- PbAg2S2 [P-3m1]: DFT-r2SCAN hole eff. mass (directional harmonic avg.) 0.900 m_e, polycrystalline shear modulus in the Voigt-Reuss-Hill approximation 21.54 GPa, E_Hill 58.19 GPa, C11 92.97 GPa, C12 51.66 GPa